When a (100) slab of tetragonal CuIn2AsSe2 (I-4m2) (d_slab = 8.4 Å) is calculated with hybrid DFT (HSE06), the ionization potential (IP) is 5.19 eV. We ran DFT (r2SCAN) on a (001) slab of monoclinic AgGaOS (P21/c) (d_slab = 11.6 Å) and found that its ionization potential (IP) is 6.32 eV. We ran hybrid DFT (HSE06) on a (11-20) slab of trigonal thallium chromium osmium oxide TlCrOsO6 (P312) (d_slab = 10.2 Å) and found that its ionization potential (IP) is 6.64 eV. We ran DFT (r2SCAN) on a (100) slab of orthorhombic distrontium cerate (Pbam) (d_slab = 9.1 Å) and found that its ionization potential (IP) is 5.16 eV.